With HSE, we obtain for half-Heusler HfPtGe (at 15 GPa) a calculated electronic band gap of 1.71 eV.
Measurements on Zn2GeO4 (willemite, R-3) find a band gap of 4.6 eV. Calculations on cubic spinel Zn2GeO4 [Fd-3m] with HSE yield a calculated electronic band gap of 3.47 eV.
With HSE, we obtain for Rb$_{3}$VSe$_{4}$ (rubidium vanadium selenide) [I$\bar{4}$3m, no. 217] a calculated electronic band gap of 2.16 eV.
With mBEEF, we obtain for the Ta-W compound Ta$_{2}$W [I4/mmm, no. 139] a calculated electronic band gap of 0.00 eV.
Calculations on CeSnO$_{4}$ (cerium tin oxide) [P4/mmm, no. 123] (1 + 1 superlattice) with HSE yield a calculated electronic band gap of 2.07 eV.
Calculations on AlB2PAs2 [Imm2] (+2.4% uniaxial strain along [010]) with r²SCAN yield a calculated electronic band gap of 0.93 eV.
Calculations on Ta2MoLi [P4/mmm] (on the lattice of Ta2MoZn) with optB88-vdW yield a calculated electronic band gap of 0.00 eV.
Calculations on Ca2HfZrSbP3 [Pm] (+1% biaxial strain in the (001) plane, other dimensions held) with HSE yield a calculated electronic band gap of 0.00 eV.
With HSE, we obtain for Sr$_{2}$Ni$_{2}$Ru$_{2}$Si$_{3}$Ge [C2, no. 5] (+0.75% biaxial strain in the (001) plane) a calculated electronic band gap of 0.00 eV.
With HSE, we obtain for the Sr-Pt-Pd compound Sr$_{4}$PtPd [P$\bar{1}$, no. 2] a calculated electronic band gap of 0.00 eV.
With B1WC, we obtain for InGa$_{6}$P$_{7}$ (indium gallium phosphide) [Imm2, no. 44] (+2.4% biaxial strain in the (001) plane) a calculated electronic band gap of 1.94 eV.
Calculations on CsRb$_{2}$NbSe$_{3}$Te [Cm, no. 8] with HSE yield a calculated electronic band gap of 2.63 eV.